Calculations on extra O atom at an interstitial site near the amorphous ZrO₂/amorphous Al₂O₃ interface (1.2 Å into the amorphous Al2O3 from interface 2, bonded to 1 Al + 1 O + 1 Zr at charge 0, bonded to 2 Al + 1 Zr at charge -2) with HISS (remark: one site in one model; the defect moves or rebonds away from this site; not converged with the cell's size; its depth differs with its charge; the same calculation in HSE06 missed its lab check) yield a transition level above valence band of amorphous ZrO2 (0/-2) of 2.68 eV.